Crystal, Symmetry, Method, Shear modulus [GPa], Young's modulus [GPa]
Hf3TiN4, "R-3m, no. 166", r2SCAN, 175, 434
Tl2Sc6Sb3Te6, "P-31m, no. 162", PBEsol, 21, 54